First-principles data

HSE03 predicts that AlCaGaMg5 (space group C2/c) (remark: doubtful: the cell and its end members may not have kept one structure) has an E_mix (ref. CaMg5Ga2 and CaMg5Al2, both Immm) of 7.304 meV atom⁻¹.

HSE gives CIn2S (space group P-4m2) a bulk modulus of 89 GPa.

RS-DDH predicts that AgI5Na4 (space group R-3m) has a theoretical largest gap near E_F of 4.601 eV and a theoretical occupied-unoccupied gap of 4.601 eV.

rev-vdW-DF2 predicts that In2S5 (space group C2/m) has a mean atomic volume of 23.6 Å³/atom.

HSE predicts that the neutral V_{Ag} defect (site 5 of 7) in ordered Ag7Sn0.5Ge0.5 (space group Amm2) (32-atom cell, from the pure elements) (remark: doubtful: it includes the strain energy of another functional's geometry) has a defect formation energy of 0.90 eV.

r²SCAN+D3(BJ) predicts that Ge2PdPt5Si (space group Amm2) (remark: doubtful: it includes the strain energy of another functional's geometry) has an E_f of -0.53 eV/atom.

r²SCAN+rVV10 gives the Li_{Cr} defect (12-fold site) in C6Cr23 (space group Fm-3m) (1 in 23) a mean density of states in a window of roughly ±0.4 eV centred on E_F of 0.695 states/eV per atom.

GGA-PBEsol gives ordered Cs0.5K0.5NaTe (space group C2/m) a theoretical largest gap near E_F of 1.915 eV and a theoretical occupied-unoccupied gap of 1.915 eV.